Calculated properties

Q: What does PBEsol ΔSCF on r2SCAN+rVV10 geometries give for an O atom (in a molecule with no bond to the surface; bonded to C; one of 6 alike) of intact adsorbed Mo(CO)6 on a-InGaZnO<sub>4</sub> with OH coverage of 6.9 nm⁻² (coverage 0.86 per nm²) (remark: not checked against measurements; one small patch, and a learned potential made the glass; the surface is metastable, as it has a lower form)?
A: The ΔE<sub>B</sub>(O 1s) vs. O bonded to C in gas-phase molybdenum hexacarbonyl is -1.16 eV.

Task: estimate the HSE06 ΔSCF on r2SCAN+rVV10 geometries result for a C atom (bonded to 3 H and Si; C-Si 1.85 Å; one of 5 alike) of intact adsorbed SiMe3(NHSiMe3) on bare β-Si3N4(0001) (coverage 0.67 per nm²) (remark: not checked against measurements; the surface is metastable, as it has a lower form; at best metastable, as a reacted form is lower).
Answer: core-level C 1s binding-energy shift (relative to C bonded to 3 H and Si in gaseous SiMe3(NHSiMe3)) 0.65 eV

Task: estimate the r2SCAN on r2SCAN+rVV10 geometries result for a C atom (in C7H18NSi, which has no bond to the surface; bonded to 3 H and Si; C-Si 1.86 Å) of reacted trimethyl(pyrrolidino)silane (turned into C7H18NSi (with H from the slab, with no bond to the surface)) on hydroxylated anatase TiO<sub>2</sub>(001) surface (4.7 terminal OH/nm²) (coverage 0.78 per nm²) (remark: the real surface's full reconstruction is left out; other products may be lower).
Answer: Bader charge on C in the ground state -0.67 e, Bader charge on C in the core-hole state, including the charge of the hole -1.38 e and Bader electrons gained by the adsorbate upon core-hole creation (overestimates the charge transfer) 0.06

Task: estimate the HSE06 ΔSCF on r2SCAN+rVV10 geometries result for a surface Hf atom (bonded to 3 O and 4 F, and to O of the adsorbate; 2.1 Å below the adsorbate-free surface's top heavy atom) beside intact adsorbed H2O2 on fluorinated monoclinic HfO2(-111), with 18.3 F per nm² (coverage 0.76 per nm²) (remark: its lab check passed, but had no case like this; the surface is metastable, as it has a lower form; its calibration, in a metal, may not carry over; a bond of the surface opens; less sure for a transition metal in a compound).
Answer: Hf 4f7/2 core ionization energy (relative to the vacuum level of the surface with no adsorbate, calibrated using one experimental peak) 24.93 eV

Task: estimate the ωB97M-V/SMD//B3LYP-D4 result for Si-N bond scission by aqueous HF in Si(NH<sub>2</sub>)<sub>3</sub>-NH<sub>2</sub> (a model cluster for Si3N4) (6 further explicit waters, etchant at 1 mol/L, associative path) (remark: this method missed its lab check).
Answer: G<sub>rel</sub> of the reactant complex (RC) at 25 °C, with the infinitely separated reactants set to zero -13.0 kJ mol⁻¹, G(TS1) − G(separated reactants) for Si–F formation at 25 °C 12.0 kJ mol⁻¹, G<sub>rel</sub> of the intermediate (adduct, 25 °C, separated reactants as reference) -47.6 kJ mol⁻¹, Gibbs free energy of TS2 (Si–N bond cleavage) relative to the separated reactants at 25 °C -28.2 kJ mol⁻¹ and product-complex free energy at 25 °C, referenced to the free reactants -97.2 kJ mol⁻¹

Q: What does r²SCAN give for ZnO (hexagonal, P63mc) with 6.25% Hf occupancy on the Zn site (2.6×10²¹ cm⁻³) (periodic array of neutral dopants, at the undoped r2SCAN lattice, site symmetry 3m, no spin-orbit coupling) (remark: not checked against measurements; another form is close in energy, and other methods may prefer it)?
A: The band velocity at E<sub>F</sub> normalised to the undoped value after correction for band folding by the dopant array is 0.91, the Bloch spectral weight of the unfolded band at the Fermi level E<sub>F</sub> is 76 %, the Hf contribution to the band at the Fermi level is 3.8 % and the band weight on replaced host atom (undoped, at FS) is 2.5 %.

Q: What does PBEsol ΔSCF on r2SCAN geometries give for the Y-vacancy pair (Y<sub>Al</sub>–V<sub>O</sub>) in corundum (aluminium oxide) (charge +2, atom: Al with 5 O at 1.76 to 1.93 Å, 2.2 Å from the defect) (remark: such values missed their lab check, which had only other elements)?
A: The Al 2p core-electron binding energy shift (ΔCEBE) relative to the pristine lattice is 0.84 eV.

Q: What does GGA-PBEsol give for the Al<sub>3</sub>Sc(111)/O-terminated α-quartz SiO<sub>2</sub>(0001) coincidence interface with W substituted on Sc sites (one solute atom per 0.87 nm², matched at 3:4 surface cells, rotated by 30°, SiO2 strained by 1.7% and 1.7%) (remark: not checked against measurements; an idealized interface, with no sites tried inside the SiO2; the partner has distorted; a lower structure may exist)?
A: The segregation energy at the most stable site, relative to a substitutional site in bulk Al<sub>3</sub>Sc (negative = favorable segregation) is -0.62 eV.

Q: What does r²SCAN give for an H atom in an interstitial position near the boundary between orthorhombic Hf<sub>0.5</sub>Zr<sub>0.5</sub>O<sub>2</sub>(100) and amorphous Al<sub>2</sub>O<sub>3</sub> (3.6 Å into the amorphous Al2O3 from interface 1, bonded to 1 O at charge +1, bonded to 2 Al at charge -1) (remark: one site in one model; one charge is only metastable; includes a wider rearrangement of the stack; the same calculation in HSE06 missed its lab check)?
A: The E<sub>t</sub> − E<sub>V</sub> (+1/0, o-Hf<sub>0.5</sub>Zr<sub>0.5</sub>O<sub>2</sub>) is 4.65 eV.

Q: What does r2SCAN+rVV10 give for a 4-atom Re cluster on α-cristobalite SiO2(101) with 4.9 single silanols per nm² (unreacted with the surface) (remark: this method missed its lab check; may include a change of the surface itself; rests on an intact structure that is metastable against reacting with the surface; the flat form isn't level)?
A: The flat-lying to heaped or upright conversion energy is -0.29 eV.

Task: estimate the r2SCAN+rVV10 result for the removal of one surface atom as SiBr(g) on mono-Br-terminated Si(100)-(2×1) (one Br bonded to each dimer atom) (1.18 nm² cell) (remark: not checked against measurements; an upper bound).
Answer: E<sub>removal</sub> (easiest site found, any ligands from the surface) 6.19 eV

Q: What does LAK on r2SCAN geometries give for an O atom (neighbours Ga at 1.89 Å (which has 4 O), Ga at 1.90 Å (4 O), Ga at 1.96 Å (3 O); 2.48 Å from the defect) at an O vacancy holding one H (charge 0; as H on metal; the missing O was bonded to 1 In, 1 Ga and 1 Zn; nearest metals Ga at 1.8 Å, Zn at 2.2 Å, In at 2.5 Å, Zn at 3.2 Å and Ga at 3.2 Å) in amorphous phase of In-Ga-Zn-O with 1:2:1 cation stoichiometry (remark: not checked against measurements; a learned potential made the glass; this form is never the stable one in HSE06)?
A: The ¹⁷O isotropic hyperfine coupling constant is -113 MHz, the smallest-magnitude ¹⁷O A-tensor principal component is -101 MHz, the ¹⁷O hyperfine coupling A<sub>yy</sub> (intermediate-magnitude principal value) is -101 MHz and the ¹⁷O hyperfine tensor eigenvalue of greatest magnitude is -136 MHz.

Q: What does PBEsol ΔSCF on HSE06 geometries give for a Si atom (bonded to 1 H at 1.47 Å and 3 O at 1.63 to 1.65 Å; 1.6 Å from the defect's centre; 2.6 Å into the amorphous SiO2 from the interface) at an O dangling bond (backed by one Si) (charge 0; spin moment 1 μB; 4.2 Å into the amorphous SiO2 from the interface) in a stack of SiO2 on Si(111) (remark: atoms' shifts narrowly missed their lab check; one small model of the interface; the mean of any spin-split line; atoms move off their sites; the defect has rebonded away from its first site; the frozen core made Si's shifts 12% too large in test molecules; includes this model's interface dipole)?
A: The Si 2p core-level shift relative to the mean binding energy inside defect-free Si is 3.18 eV.

Q: What does GGA-PBEsol give for a lone Rh adatom at a square-microfaceted A step on Re(0001)?
A: The adsorption energy difference between the foot of the step and the terrace (step minus terrace, negative if the step is favored) is -1.225 eV.

Q: What does transition-state theory on HSE06//r2SCAN+rVV10 give for a lone lead adatom on monolayer MoTe<sub>2</sub> (remark: the same calculation in r2SCAN+rVV10 missed its lab check on barriers; the prefactor is assumed, and may be tenfold off; only a scale, as the barrier is under 3 kT)?
A: The rate constant k<sub>hop</sub>(100 °C) per path, easiest direction is 4.3e+11 s⁻¹, the rate constant k<sub>hop</sub>(250 °C) per path, easiest direction is 1.4e+12 s⁻¹ and the rate constant k<sub>hop</sub>(400 °C) per path, easiest direction is 2.8e+12 s⁻¹.

Task: estimate the ωB97M-V/C-PCM//B3LYP-D4 result for the NH<sub>3</sub>-assisted hydrolysis of the Si–Si bond in the silicon cluster model SiH<sub>2</sub>F-SiH<sub>3</sub> in aqueous solution (3 further explicit waters, etchant at 1 mol/L, associative path) (remark: this method missed its lab check).
Answer: G<sub>rel</sub> of the reactant complex (RC) at 25 °C, with the infinitely separated reactants set to zero 29.7 kJ mol⁻¹, free energy of activation from the separated reactants to the first transition state at 25 °C (Si–O bond formation with 2 hydrogen transfers) 42.6 kJ mol⁻¹, free energy of intermediate 1 (adduct) at 25 °C with respect to the separated reactants 20.9 kJ mol⁻¹, free energy of the second transition state (Si–Si bond breaking) with respect to the isolated reactants at 25 °C 43.8 kJ mol⁻¹, ΔG(IM2) relative to isolated reactants (bond cleaved, new group on central atom, T = 25 °C) 30.5 kJ mol⁻¹ and product-complex free energy at 25 °C, referenced to the free reactants -91.4 kJ mol⁻¹